the aqueous-phase complexation reaction Hf(OH)4(H2O)2 + CH3O3S⁻ + H⁺ ⇌ Hf(CH3O3S)(OH)3(H2O)2 + H2O (ligand, in any protonation state: methanesulfonate) was studied in ωB97M-V/SMD//B3LYP-D4 with 12 explicit outer waters plus a DLPNO-CCSD(T) correction found without them (remark: not checked against measurements, and ωB97M-V/SMD's mean absolute error on binding constants is 1.8 log units), where its log10 of the equilibrium constant at 25 °C equals 6.0. Within PBE0-D3(BJ)/SMD//B3LYP-D4, the cleavage of the Nb–O bond by HF in water for the NbO(OH)2-ONbO(OH)2 cluster model of Nb2O5 (3 extra explicit H2O, [etchant] = 1 M, incoming ligand coordinates to the metal first) (remark: this method missed its lab check; the change with temperature is unreliable; a lower path may exist; the metal has fewer neighbors than in many solids, so may react far more easily than its film; the metal may hold too few waters; ωB97M-V's barriers on metals are below measured ones; forms with a further bridge, which can be much lower, were left out) is found to have a log10 of the Eyring rate per bond in s⁻¹ (80 °C, 1 mol/L of etchant) of 2.6.